LuSeBr (Pmmn) by r²SCAN => ε$_∞$ (r2SCAN) 4.85
melilite-type Ca$_2$MgGe$_2$O$_7$ by r²SCAN => B$_0$ 85 GPa
Fe3CoAl (R-3m) by r²SCAN => maximum local magnetic moment 2.92 μ_B, magnetic polarization J 1.78 T, absolute DOS spin polarization at E$_F$ 44 %, energy gain of the FM state over the most stable alternative spin configuration 95 meV per magnetic atom
Zr$_3$TaO (Pm-3m) by r²SCAN => modulus of elasticity in shear 74 GPa, Young's modulus of elasticity 192 GPa
Mn$_3$Sn$_2$ (Pnma) by r²SCAN => ρ$_{calc}$ 7.24 g/cm³, decomposition energy (negative if stable) -17 meV per atom, atomization energy per atom 3.30 eV atom⁻¹, density of states at the Fermi level 0.58 per eV per atom
Ruddlesden-Popper Ba2ZrO4 (I4/mmm), (001) surface by r2SCAN+rVV10 => surface energy 0.75 J/m^2
BaPtAu (P-6m2) by r²SCAN => ρ$_{calc}$ 10.79 g/cm³, decomposition energy (negative if stable) 91 meV per atom, atomization energy per atom 4.46 eV atom⁻¹, density of states at the Fermi level 0.37 per eV per atom
NaAlPo2 (I4/mcm) by G₀W₀@r2SCAN (with r2SCAN's spin-orbit coupling added) => calculated direct bandgap E$_g$,dir (G0W0 with SOC) 1.40 eV, smallest vertical gap minus band gap by single-shot GW including spin-orbit effects 0.00 eV
Sr$_4$CaO$_5$ (I4/m) by r2SCAN+rVV10 => B$_0$ 100 GPa
La3Zn2 (I4/mmm), (001) surface by RPBE => E$_{ad}$ of C using RPBE 1.88 eV
chalcopyrite MgSiAs$_2$, La on the Mg site by the study of a defect in HSE06 (in r2SCAN's lattice) => HSE06 trap depth of the deepest defect level, relative to the nearest band edge 0.12 eV, HSE06 depth of the La donor level below the CBM 0.12 eV
NbSb3O8 (P1) by HSE => calculated VBM–CBM gap 3.25 eV
AgMgCl3 (R-3) by r2SCAN+rVV10 => B$_0$ 46 GPa
CuHg$_2$GaS$_4$ (Pmn2$_1$) by r²SCAN => formation energy -0.45 eV atom⁻¹
Hf2Cu2Ga3 (Cmcm) by r²SCAN => ρ$_{calc}$ 10.31 g/cm³, decomposition energy (negative if stable) 21 meV per atom, atomization energy per atom 4.56 eV atom⁻¹, density of states at the Fermi level 0.22 per eV per atom
VMoC (P3m1), temperature: 1600 by PET-MAD, by classical dynamics at 300 K => linear CTE at room temperature (MD, universal potential) 6.3 ×10⁻⁶ K⁻¹
Zn$_3$Te$_2$Se (33-1) surface (Cc) by r²SCAN => surface energy 0.34 J/m^2
ErIrSn (P-62m) by r2SCAN, from the Fermi surface => average Drude plasma frequency 3.51 eV
Ba$_3$V$_4$O$_{13}$ (C2/c) by r²SCAN => ρ$_{calc}$ 4.05 g/cm³, decomposition energy (negative if stable) 2 meV per atom, atomization energy per atom 6.04 eV atom⁻¹
Na$_2$Ba$_2$Mg$_{15}$ (R-3m) by HSE => calculated VBM–CBM gap 0.00 eV
SrSnS3 (Pnma) by r²SCAN => average volume per atom 23.0 A^3/atom
CrO2F2 (P21/c) by HSE => calculated smallest direct gap 4.21 eV
stannite-type CuZn$_2$InS$_4$, Co on the In site by r2SCAN, against HSE06's band edges => acceptor energy level E$_A$ measured from the top of the valence band 0.74 eV, min(E$_T$ − E$_V$, E$_C$ − E$_T$) for the deepest defect level 0.74 eV, defect emission peak energy 1.18 eV, classical capture barrier 2.69 eV
Sr$_2$Ti$_3$Ta$_4$O$_{18}$ (P2$_1$/c) by r²SCAN => formation energy -3.26 eV atom⁻¹
CuSeCN (R3m) by r²SCAN => B$_0$ 45 GPa
TiCoGa (P-62m) by r²SCAN => average volume per atom 13.4 A^3/atom
TlCaBr$_3$ (Cmcm) by G0W0 with spin-orbit coupling => calculated VBM–CBM gap 5.58 eV
Zr$_2$I$_3$Br (012) surface (Pmn2$_1$) by r²SCAN (remark: perhaps lowered by a distortion) => surface energy 0.16 J/m^2
Cs$_2$Cu$_2$SnTe$_4$ (Ibam), non-spin-polarized by r2SCAN+rVV10 => ρ$_{calc}$ 5.53 g/cm³, atomization energy per atom 3.16 eV atom⁻¹
fergusonite YNbO$_4$ (C2/c) by HSE => magnetic moment 0.00 μ_B/atom
Na$_3$CoO$_3$ (P-1) by r2SCAN+U => maximum local magnetic moment 2.75 μ_B, magnetic polarization J 0.00 T, energy gain of the FM state over the most stable alternative spin configuration -3 meV per magnetic atom
HfZr$_5$C$_5$ (Cm) by r²SCAN => modulus of elasticity in shear 151 GPa, Young's modulus of elasticity 359 GPa